First-principles data

The (100) surface of AgCu2Al3 (C2) (6.8 Å film) was studied in DFT (PBEsol), where its E_vac − EF equals 4.50 eV. A (001)-cut slab of In2Sn (about 7 Å thick ({110} on the underlying tetragonal axes)) was studied in revPBE, where its E_vac − EF equals 3.88 eV. Within DFT (PBEsol), the B1 InN(110) surface (9.8 Å film) is found to have an E_vac − EF of 4.49 eV. Within DFT (PBEsol), the (110) surface of WCoCuAl (P4mm) (7.9 Å film) is found to have an E_vac − EF of 4.63 eV. Within DFT (PBEsol), a (0001)-cut slab of Ru (about 13 Å thick, with Pt for the outermost Ru) is found to have an E_vac − EF of 5.57 eV. A S-for-Cl substitution (S_Cl) in a sheet of YCl (12.5% S) was studied in DFT (PBEsol) (remark: doubtful), where its E_vac − EF equals 4.28 eV. The (110) surface of Fe3Al (Fm-3m) (4.1 Å film) was studied in DFT (PBE), where its E_vac − EF equals 4.67 eV. A two-dimensional (2D) nanosheet of Mo3ReS8 (No. 8) (1 layer) was studied in r²SCAN+rVV10, where its E_vac − EF equals 4.51 eV. Within DFT (PBEsol), neutral antisite Bi on the Te sublattice (Bi_Te) (next to 2 Bi and 1 Sb) in a sheet of BiSbTe3 (20-atom cell) (remark: doubtful) is found to have an E_vac − EF of 4.84 eV. A two-dimensional (2D) nanosheet of ordered TaS0.5Se1.5 (No. 160) (2 layers) was studied in PBE+D3(BJ), where its E_vac − EF equals 5.54 eV. A Pb-for-Bi substitution (Pb_Bi) (site 2 of 2) in a sheet of Bi2InSbTe6 (1 in 4) was studied in HSE03 (remark: doubtful), where its E_vac − EF equals 5.56 eV. A (101) film of AgO (about 8 Å thick, with C for the outermost O) was studied in DFT (PBEsol), where its E_vac − EF equals 5.24 eV. Within DFT (PBE), the NiAs-type MnSb(11-20) surface (No. 194) (4.1 Å film) is found to have an E_vac − EF of 4.45 eV. The (100) surface of TiMo (Cmmm) (7.9 Å film) was studied in DFT (PBE), where its E_vac − EF equals 3.63 eV. the Ti2GaAs3(11-20) surface (No. 187) (7.2 Å film) was studied in DFT (r2SCAN), where its E_vac − EF equals 4.87 eV. Within DFT (r2SCAN), the (10-10) surface of TaCr2 (P63/mmc) (12.6 Å film) (remark: doubtful) is found to have an E_vac − EF of 4.34 eV.